Simulation summary

r2SCAN+rVV10 run on tetragonal BiSr2(101) (I4/mmm), terminated by a half layer of Sr, with Sr and Bi beneath finished: displacement of surface strontium atoms away from the middle of the slab = 0.39 Å
DFT (r2SCAN) run on Mn3As (Cmcm), (110) surface, ending in Mn over As finished: displacement of surface manganese atoms away from the middle of the slab = 0.10 Å
r2SCAN+rVV10 run on monoclinic NbMnS5(100) (P21/m), S-terminated, with S, S and Nb beneath finished: displacement of surface sulfur atoms away from the middle of the slab = 0.00 Å
r2SCAN+U run on SrMgCoF6 (P-31c), (10-10) surface, ending in half a plane of Sr2F4 over MgCo finished: displacement of surface fluorine atoms away from the middle of the slab = -0.06 Å, displacement of surface strontium atoms away from the middle of the slab = -0.51 Å
DFT (r2SCAN) run on Y10RhAl3 (P63/mmc), (10-11) surface, ending in half a plane of Y over Y and 2 Al finished: displacement of surface yttrium atoms away from the middle of the slab = 0.10 Å
r2SCAN+rVV10 run on monoclinic LaBa5S6(010) (C2/m), terminated by 2 Ba, with 2 S beneath finished: displacement of surface barium atoms away from the middle of the slab = -0.11 Å
DFT (r2SCAN) run on monoclinic Ge5Se6(001) (C2/m), terminated by a half layer of Ge, with 3 Se beneath finished: displacement of surface germanium atoms away from the middle of the slab = -0.22 Å
r2SCAN+rVV10 run on tetragonal La4GeSe3(100) (I4/mmm), La4GeSe3-terminated, with La4GeSe3 beneath finished: displacement of surface lanthanum atoms away from the middle of the slab = -0.13 Å, displacement of surface selenium atoms away from the middle of the slab = 0.08 Å, displacement of surface germanium atoms away from the middle of the slab = 0.00 Å
DFT (r2SCAN) run on trigonal Ga2Co2Ge(01-11) (P-3m1), Ga-terminated, with Co beneath finished: displacement of surface gallium atoms away from the middle of the slab = -0.16 Å
DFT (r2SCAN) run on TmNiB4 (Pbam), (010) surface, ending in 2 B over Tm finished: displacement of surface boron atoms away from the middle of the slab = -0.06 Å
DFT (r2SCAN) run on wurtzite InN (P63mc), (10-10) surface, ending in InN over InN finished: displacement of surface indium atoms away from the middle of the slab = -0.27 Å, displacement of surface nitrogen atoms away from the middle of the slab = -0.01 Å
DFT (r2SCAN) run on Heusler MnNi2Sb(100) (Fm-3m), terminated by a half layer of MnSb, with 2 Ni beneath finished: displacement of surface antimony atoms away from the middle of the slab = -0.08 Å, displacement of surface manganese atoms away from the middle of the slab = -0.20 Å
DFT (r2SCAN) run on tetragonal PtNi3(100) (P4/mmm), terminated by a half layer of Ni, with NiPt beneath finished: displacement of surface nickel atoms away from the middle of the slab = -0.21 Å
DFT (r2SCAN) run on monoclinic InLiP2O7(001) (P21), terminated by a half layer of O, with PO, a half layer of O and O beneath finished: displacement of surface oxygen atoms away from the middle of the slab = -0.04 Å
DFT (r2SCAN) run on SmRu2B2 (Fddd), (001) surface, ending in Ru over SmB2 finished: displacement of surface ruthenium atoms away from the middle of the slab = -0.22 Å
DFT (r2SCAN) run on ScRhGe (P-62m), (10-10) surface, ending in Sc over Ge finished: displacement of surface scandium atoms away from the middle of the slab = -0.17 Å